Calculated properties

According to r2SCAN, Sr replacing Zn in ZnSe has a net atomic charge of Sr from Bader analysis, defect charge state 0 of 1.47 e. At the r2SCAN level, Sr replacing Zr in HfZrO4 in P-1 (alloy with an ordered atomic arrangement) shows a net atomic charge of Sr from Bader analysis, defect charge state 0 of 1.58 e and a net atomic charge of Sr from Bader analysis, defect charge state -2 of 1.57 e.